Simulation summary

With r²SCAN+U, we obtain for MgSnVF6 (P-31c) a formation enthalpy of -3.02 eV atom⁻¹.
Calculations on HfTi<sub>2</sub>GaC (#123) with r2SCAN yield a N(E<sub>F</sub>) including spin-orbit coupling of 0.53 per eV per atom.
With r2SCAN, we obtain for Li<sub>6</sub>MnSe<sub>4</sub> (#186) a total magnetic moment per atom of 0.00 μB per atom.
Calculations on ordered In<sub>0.2</sub>Ga<sub>0.8</sub>Sb (#160) with r²SCAN+rVV10 yield a B/G ratio of 1.69, a longitudinal wave velocity of 4.11 km s⁻¹, a transverse sound velocity of 2.36 km s⁻¹, a mean acoustic wave velocity of 2.62 km s⁻¹, a θ<sub>D</sub> of 252 K and a glass limit of κ<sub>lat</sub> of 0.51 W m⁻¹ K⁻¹.